Simulation summary

Calculations on Ni12Cu2Al13Ge2 [P4/m, #83] with r²SCAN yield an adsorption energy of Cl by r2SCAN of -1.46 eV. With r²SCAN, we obtain for Mg3Cu2Be(1 1 1) [Fd-3m, #227] (slab: large) an adsorption energy of Cl by r2SCAN of -2.49 eV, an adsorption energy of OH by r2SCAN of -2.14 eV and an adsorption energy of Cl less that of OH by r2SCAN of -0.35 eV.